PBEsol on r2SCAN geometries predicts that Ag_Cu in copper dialuminide (space group I4/mcm) (chemical-potential range limited by precipitation of the pure elements or by vacancies forming spontaneously, without other compounds as competing phases) (remark: not checked against measurements) has an Ag impurity formation energy in the Cu-rich limit, referenced to bulk Ag of 0.73 eV and an Ag impurity formation energy in the Al-rich limit, referenced to bulk Ag of 0.21 eV. DFT-r2SCAN gives a Ga atom (bonded to 5 O; 3.75 Å from the defect) at interstitial H (charge -1; as a hydroxyl; nearest metals Zn at 2.4 Å, In at 2.6 Å, In at 2.7 Å, In at 2.7 Å and In at 2.8 Å) in amorphous multicomponent oxide with In, Ga and Zn cations in a mole ratio of 5:1:3 (remark: not checked against measurements; a learned potential made the glass; it may ionize in a larger cell; metals trap two of the electrons, and in HSE06 such forms are almost never as stable as charge +1; without the cell's charged background, about 0.2 eV higher per unit of positive charge; with the core hole its sign may differ) a Ga 1s BE shift (initial state only) vs. mean Ga BE of the defect-free film of 0.10 eV and a Ga 1s binding energy shift in the initial-state approximation, relative to the same atom without the defect of -0.11 eV. HSE06-D3(BJ)//r2SCAN+rVV10 with a CCSD(T) cluster correction predicts that the reaction Cl* + H* → HCl(g) (recombinative desorption) at neighbouring atoms of two dimers in one row (Si-Cl and Sn-H) on 2×1-reconstructed Si(001), otherwise H-terminated (2.36 nm² slab cell) (remark: r2SCAN+rVV10 missed its lab check on barriers; the saddle may be that of another motion) has an activation barrier of 2.31 eV and a ΔE‡_rev (adsorbed products) of 0.04 eV. RPBE on rescaled r2SCAN geometries predicts that an extra O atom in amorphous Ru50Ta50 (mean over cells, most stable site half filled in equilibrium with ideal triplet O2 gas) (remark: not checked against measurements; a learned potential made the glass) has a lg(p_gas/bar) at 25 °C of -83.0, a lg(p_gas/bar) at 100 °C of -64.4 and a lg(p_gas/bar) at 400 °C of -31.6. PBEsol ΔSCF on r2SCAN+rVV10 geometries predicts that a C atom (bonded to 3 H and Al) of intact adsorbed AlMe2Cl on bare (100) face of TiN (adsorbed at a surface density of 0.86 × 10¹⁴ per cm²) (remark: not checked against measurements) has a C 1s core-electron binding energy shift (ΔCEBE) relative to C attached to 3 H and Al in an isolated (CH3)2AlCl molecule, once the adsorbate-free surface's work function is added of -2.71 eV. HSE06 on r2SCAN geometries predicts that an In atom (bonded to 5 O; 1.80 Å from the defect) at an O vacancy (charge +2; the missing O was bonded to 2 In and 2 Zn; nearest metals In at 1.8 Å, Zn at 2.2 Å, Zn at 2.5 Å, In at 2.9 Å and Zn at 3.2 Å) in amorphous In-Zn oxide (In:Zn = 1:5) (remark: such values missed their lab check, which had only other elements; a learned potential made the glass) has a ¹¹⁵In quadrupolar coupling constant C_Q of 227 MHz. CCSD(T)//ωB97X-D3(BJ) gives the gas-phase electron-impact dissociative ionization e + GeH2Cl → GeHCl⁺ + H + 2e (remark: not checked against measurements) a thermodynamic threshold (T = 0 K) of 11.34 eV. r2SCAN on r2SCAN+rVV10 geometries predicts that an O atom (in CO; bonded to C; one of 2 alike) of the adsorbed product of the step Co(C5H5)(CO)* → Co(C5H5)* + CO* (earlier: CoCp(CO)2 dissociates at its bond to CO) on clean Ru(0001) (adsorbed at a surface density of 0.99 × 10¹⁴ per cm²) (remark: not fully relaxed in its magnetic state; may be in another magnetic state; the product may have lower forms) has a Q_Bader of O (ground state) of -1.15 e, a q_Bader(O) with the core hole (hole charge included) of -0.73 e and a change in adsorbate Bader electron population from the ground state to the core-hole state (overestimates electron transfer) of 0.99. B2GP-PLYP-D3(BJ)//ωB97X-D3(BJ) predicts that the gas-phase dissociative electron attachment e⁻ + SnMe3(NMe2) → SnMe2(NMe2)⁻ + CH3 (remark: not checked against measurements) has a thermodynamic threshold (T = 0 K) of 1.06 eV. r2SCAN+rVV10//rev-vdW-DF2 predicts that the reaction Rh(CH2CHCHCH2)Cp(g) + 18 HCOOH(g) → Rh(s) + 27 CO(g) + 29/2 H2(g) + 9 H2O(g) (remark: this method missed its lab check, putting depositions too far uphill) has a reaction energy without zero-point or thermal corrections of 30.22 eV, a reaction free energy at 200 °C with each gas at 1 bar of 4.48 eV, a reaction free energy at 300 °C with each gas at 1 bar of 0.04 eV and a reaction free energy at 400 °C with each gas at 1 bar of -4.42 eV. r2SCAN ΔSCF gives N_C-H_i in cubic diamond (carbon) (charge 0, atom: C with 1 N at 1.45 Å and 3 C at 1.51 to 1.56 Å, 1.5 Å from the defect) (remark: such values missed their lab check) a C 1s core-level shift (CLS) referenced to the ideal bulk crystal of 0.96 eV, an initial-state contribution to the C 1s core-level shift relative to the perfect crystal of 0.91 eV and a screening contribution to the C 1s binding-energy shift with respect to the pristine crystal of 0.05 eV. r2SCAN+rVV10 gives a substrate-free HfO2 film with a thickness of 4 cation layers, cut parallel to the (001) plane of the polar Pca21 crystal (polar c axis, F⁻ adsorption on the positive face and F-for-O substitution on the negative face, 1 of each per 26 Å² surface cell) (remark: not checked against measurements) a mean M–(μ_2-F) bond distance on the face with positive bound charge of 2.24 angstrom, a mean Bader partial charge on fluorine atoms bridging 2 cations at the face toward which the polarization points of -0.78 e, a mean M–(μ_2-O) bond distance on the face with positive bound charge of 2.00 angstrom, a mean Bader partial charge on oxygen atoms bridging 2 cations at the face toward which the polarization points of -1.28 e, a mean M–(μ_3-O) bond distance on the face with positive bound charge of 2.16 angstrom and a mean Bader partial charge on oxygen atoms bridging 3 cations at the face toward which the polarization points of -1.25 e. RPBE + dilute-defect thermodynamics with r2SCAN vibrations predicts that interstitial Al in Ni5Al3 (space group Cmmm) (Al-Ni dumbbell on Ni's site, oriented about ⟨100⟩, with the a axis shorter than b) (remark: not checked against measurements) has a log₁₀ of the thermal-equilibrium defect concentration per lattice site at 400 °C at exact stoichiometry of -27.7, a base-10 logarithm of the equilibrium number of defects per lattice site at 400 °C in off-stoichiometric material with 0.2 at.% excess aluminum of -27.0 and a base-10 logarithm of the equilibrium number of defects per lattice site at 400 °C in off-stoichiometric material with 0.2 at.% excess nickel of -28.4. DFT-r2SCAN predicts that As2HfNi4 (space group P4_2/mnm) has an a-axis lattice constant of 7.005 angstrom and a c of 3.714 angstrom. scalar-relativistic MP2 gives a two-atom system of uncharged C and As in free space (energies in the center-of-mass system, collision at zero impact parameter, lowest state found) (remark: not checked against measurements) a r_min(E = 1000 eV) of 0.371 angstrom and a r_min(E = 3000 eV) of 0.2262 angstrom. r2SCAN-D4/SMD//B3LYP-D4 gives the hydrolysis of the Si–Br bond in SiH(SiH3)2–Br (a cluster model of halogen-etched silicon) in aqueous solution (pure water, 3 explicit water molecules added, via the associative pathway) (remark: this method missed its lab check; the change with temperature is unreliable; rough, as its top isn't a saddle) a log10 of the pseudo-first-order Eyring rate constant per bond in s⁻¹ at 80 °C in pure water of 8.3 and a log10 of the pseudo-first-order Eyring rate constant per bond in s⁻¹ at 160 °C in pure water of 7.9.